Calculated properties

According to MACE-MPA-0 (machine-learned potential), TiMoNb3Ru5 (Pm) (+3% uniaxial deformation along [100], cell otherwise fixed) has a strain energy of 13.21 meV per atom and a uniaxial tensile stress (negative in compression) of 8.610 GPa.
According to PBE+D3(BJ), ordered InSe0.75S0.25 (P3m1) (under biaxial strain of +2.4% in the (0001) plane, other dimensions fixed) has a strain energy of 8.353 meV per atom and an average in-plane stress (tensile positive) of 1.865 GPa.
At the PBE level, Ba2Si (Fm-3m) ((001) in-plane biaxial strain of +0.75%) shows a strain energy of 0.785 meV per atom and an average in-plane stress (tensile positive) of 0.387 GPa.
According to PBEsol, B1 LiH (ε_[111] = +0.8%, uniaxial) has a strain energy of 0.044 meV per atom and a uniaxial tensile stress (negative in compression) of 0.818 GPa.
At the PET-OMat-S (machine-learned potential) level, Mn6In2CN (P4/mmm) (-1% biaxial strain in the (001) plane) shows a strain energy of 1.080 meV per atom and an average in-plane stress (tensile positive) of -1.574 GPa.
According to PBEsol, bcc W ((001) in-plane biaxial strain of +2%) (remark: doubtful) has a strain energy of 20.55 meV per atom.
At the PBEsol level, GaP (R-3m) (+2% biaxial strain in the (11-20) plane, other dimensions held) shows a strain energy of 9.647 meV per atom and an average in-plane stress (tensile positive) of 3.660 GPa.
According to PET-MAD-S 1.6 (machine-learned potential), ordered Ge2.5Si0.5N4 (F-43m) ((111) in-plane biaxial strain of +2%) has a strain energy of 14.52 meV per atom and an average in-plane stress (tensile positive) of 11.69 GPa.
At the PBEsol+D3(BJ) level, wurtzite ZnS (under biaxial strain of -1.5% in the (0001) plane, other dimensions fixed) shows a strain energy of 6.122 meV per atom and an average in-plane stress (tensile positive) of -3.160 GPa.
At the PBE level, Hg2Zn2S3Se (P3m1) (+2.4% biaxial strain in the (11-20) plane, other dimensions held) shows a strain energy of 10.30 meV per atom and an average in-plane stress (tensile positive) of 2.792 GPa.
According to PET-OMat-S (machine-learned potential), InGaZnO4 (R3m) (-0.5% uniaxial strain along [0001]) has a strain energy of 0.150 meV per atom and a uniaxial tensile stress (negative in compression) of -0.802 GPa.
At the PBE level, cubic perovskite KNbO3 (ε_[111] = -2.4%, uniaxial) shows a strain energy of 5.840 meV per atom and a uniaxial tensile stress (negative in compression) of -5.892 GPa.
At the PBE+D3 level, CaMgAsI (Pmm2) (under biaxial strain of +1.5% in the (001) plane, other dimensions fixed) shows a strain energy of 2.805 meV per atom and an average in-plane stress (tensile positive) of 0.842 GPa.
According to PBE+D3(BJ), LiGaCl4 (C2/m) (+3% uniaxial deformation along [010], cell otherwise fixed) has a strain energy of 3.479 meV per atom and a uniaxial tensile stress (negative in compression) of 1.832 GPa.
At the SevenNet-0 (machine-learned potential) level, rhombohedral AgBiSe2 (R-3m) (+1.2% biaxial strain in the (11-20) plane) shows a strain energy of 1.499 meV per atom and an average in-plane stress (tensile positive) of 0.782 GPa.
At the GFN1-xTB (tight binding) level, PtS2 (P-3m1) (+2% biaxial strain in the (0001) plane, other dimensions held) shows a strain energy of 7.146 meV per atom and an average in-plane stress (tensile positive) of 3.259 GPa.
According to PET-OMat-S (machine-learned potential), CoFe (Pm-3m) (ε_[111] = +1%, uniaxial) has a strain energy of 1.042 meV per atom and a uniaxial tensile stress (negative in compression) of 2.872 GPa.
At the CHGNet 0.3.0 (machine-learned potential) level, VO2(R) (sheared by +2.25% between the [001] and [110] axes) (remark: doubtful: it relaxed to a cell whose proportions differ from the given one's by over 8%) shows a strain energy of 0.885 meV per atom and a tangential stress of 1.178 GPa.
According to PBEsol, ScInN2 (R-3m) (-1.5% uniaxial strain along [0001]) has a strain energy of 2.667 meV per atom and a uniaxial tensile stress (negative in compression) of -4.722 GPa.
At the EAM (force field) level, Fe2CoPt (Cmcm) (sheared by +3% between the [010] and [100] axes) shows a strain energy of 4.211 meV per atom and a tangential stress of 3.882 GPa.
At the GFN1-xTB (tight binding) level, α-Ga2O3 (R-3c) (+2% biaxial strain in the (0001) plane, other dimensions held) shows a strain energy of 8.863 meV per atom and an average in-plane stress (tensile positive) of 6.498 GPa.
At the PET-OMat-S (machine-learned potential) level, CoAuAs2S2 (P21) ((010) in-plane biaxial strain of -1.5%) shows a strain energy of 4.754 meV per atom and an average in-plane stress (tensile positive) of -2.997 GPa.
At the rigid-ion Morse (force field) level, A-Gd2O3 ((0001) in-plane biaxial strain of +0.5%) shows a strain energy of 0.456 meV per atom and an average in-plane stress (tensile positive) of 0.964 GPa.
At the PBE level, SrAl6HfO12 (C2) (under biaxial strain of +1.5% in the (001) plane, other dimensions fixed) shows a strain energy of 1.630 meV per atom and an average in-plane stress (tensile positive) of 1.722 GPa.
At the PBE level, tetragonal rutile SnO2 (ε_[001] = -1.5%, uniaxial) shows a strain energy of 2.660 meV per atom and a uniaxial tensile stress (negative in compression) of -4.425 GPa.
According to LDA, Bi6Te5Se (P3m1) (under biaxial strain of -3% in the (0001) plane, other dimensions fixed) (remark: doubtful: it includes the strain energy of another functional's geometry) has a strain energy of 8.280 meV per atom.
At the PET-OMAD-S (machine-learned potential) level, ordered Zr0.5Ti0.5N (P-6m2) ((0001) in-plane biaxial strain of +1.5%) shows a strain energy of 7.950 meV per atom and an average in-plane stress (tensile positive) of 7.883 GPa.
According to SevenNet-l3i5 (machine-learned potential), CoNiSi4 (R-3m) (-0.5% biaxial strain in the (10-10) plane) has a strain energy of 0.390 meV per atom and an average in-plane stress (tensile positive) of -0.932 GPa.
At the MACE-MPA-0 (machine-learned potential) level, KLaSi4 (Pmmm) ((100) in-plane biaxial strain of +2%) shows a strain energy of 3.708 meV per atom and an average in-plane stress (tensile positive) of 1.274 GPa.
At the PET-OMAD-S (machine-learned potential) level, SnSi5C4Ge2 (P3m1) ((10-10) in-plane biaxial strain of +1%) shows a strain energy of 2.223 meV per atom and an average in-plane stress (tensile positive) of 2.399 GPa.
At the PBEsol level, In2Ga2SbBi3 (Pm) (-3.6% biaxial strain in the (001) plane) shows a strain energy of 6.392 meV per atom and an average in-plane stress (tensile positive) of -1.192 GPa.
At the PBEsol level, ordered Hf0.25Ti0.75O2 (C222) (under biaxial strain of +4.5% in the (010) plane, other dimensions fixed) (remark: doubtful) shows a strain energy of 64.19 meV per atom.